compound; symmetry; case; method; remark; result
Cd2Zn2TeSe3; C2; at 300 K; r2SCAN+rVV10; -; "median mean free path (MFP) of heat-conducting phonons 110 nm; median v_g of heat-carrying phonons 2.0 km/s; median heat-carrier lifetime 57 ps"
La2Bi; I4/mmm; -; r2SCAN+rVV10; -; "vibrational free energy F_vib at T = 50 K 14 meV atom⁻¹; vibrational free energy F_vib at T = 100 K 5 meV atom⁻¹; vibrational free energy F_vib at T = 200 K -29 meV atom⁻¹; vibrational free energy F_vib at T = 298 K -74 meV atom⁻¹; vibrational free energy F_vib at T = 600 K -259 meV atom⁻¹; vibrational free energy F_vib at T = 1000 K -564 meV atom⁻¹"
Na₂W₄O₁₃; C2/m; n-type carriers; HSE06 with spin–orbit coupling; -; "600 K Seebeck coefficient when doped to 1e+18 carriers per cubic centimeter -618 μV K⁻¹; 600 K Seebeck coefficient when doped to 1e+19 carriers per cubic centimeter -419 μV K⁻¹; 600 K Seebeck coefficient when doped to 1e+20 carriers per cubic centimeter -222 μV K⁻¹; 600 K Seebeck coefficient when doped to 1e+21 carriers per cubic centimeter -46 μV K⁻¹"
SrAl2S4; Fddd; -; r2SCAN; -; "strongest infrared line wavenumber 457 cm^-1; intensity of the strongest infrared line 754 km/mol; total integrated IR intensity 2931 km/mol; highest infrared-active longitudinal optical mode frequency 526 cm^-1"
BaAl2Te4; P4/nbm; -; r2SCAN and r2SCAN+rVV10; -; "high-frequency dielectric constant ε_∞ 6.18; ionic dielectric constant 3.09; refractive index (RI) 2.49; optical anisotropy Δn 0.223; R (below E_g) 0.182; clamped-ion polarisability 37.1 Å³ per formula unit"
BiAlO₃; Pcca; positive charge carriers (holes); r2SCAN with spin–orbit coupling; -; "900 K Seebeck coefficient when doped to 1e+18 carriers per cubic centimeter 751 μV K⁻¹; 900 K Seebeck coefficient when doped to 1e+19 carriers per cubic centimeter 553 μV K⁻¹; 900 K Seebeck coefficient when doped to 1e+20 carriers per cubic centimeter 356 μV K⁻¹; 900 K Seebeck coefficient when doped to 1e+21 carriers per cubic centimeter 169 μV K⁻¹"
ErSeI; Pmmn; -; r2SCAN+rVV10; -; "axial strain ε_a (%) at a volume strain of 1% 0.10; percent change in lattice parameter b per 1% change in volume 0.02; percent expansion of the c axis for 1% volume expansion 0.88"
In₂Se₃; I4₁md; -; r2SCAN; signs depend on the cell's orientation; "second-order NLO tensor element d33 12.4 pm/V; second-order NLO tensor element d31 -3.29 pm/V"
ThRhSn; P-62m; -; PBEsol with spin–orbit coupling; -; high-energy cut-off of the phonon spectrum 26 meV
ordered AgInTe₁.₅Se₀.₅; C2; n-type carriers; r2SCAN with spin–orbit coupling; The undoped crystal's own electrons and holes change the coefficient by 10 μV/K or more up to 10¹⁸ per cm³ at 900 K, and the second set's often at heavier doping and lower temperature too. Those values hang on the gap, and on giving electrons and holes the same relaxation time. r2SCAN usually makes a gap too narrow. HSE06 gives these bands a gap of 0.79 eV; maximum S²σ/τ at 900 K for abs(S) ≥ 100 μV/K 4.8 ×10¹⁰ W/(m K² s)
Lu₂WO₆; P2/c; n-type carriers; r2SCAN with spin–orbit coupling; The electrons are so heavy that they may hop rather than move in bands, which the calculation assumes; "900 K Seebeck coefficient when doped to 1e+18 carriers per cubic centimeter -813 μV K⁻¹; 900 K Seebeck coefficient when doped to 1e+19 carriers per cubic centimeter -615 μV K⁻¹; 900 K Seebeck coefficient when doped to 1e+20 carriers per cubic centimeter -416 μV K⁻¹; 900 K Seebeck coefficient when doped to 1e+21 carriers per cubic centimeter -218 μV K⁻¹"
SrSi₂; P4₃32; positive charge carriers (holes); HSE06 with spin–orbit coupling; -; "600 K Seebeck coefficient when doped to 1e+18 carriers per cubic centimeter 93 μV K⁻¹; 600 K Seebeck coefficient when doped to 1e+19 carriers per cubic centimeter 100 μV K⁻¹; 600 K Seebeck coefficient when doped to 1e+20 carriers per cubic centimeter 125 μV K⁻¹; 600 K Seebeck coefficient when doped to 1e+21 carriers per cubic centimeter 52 μV K⁻¹"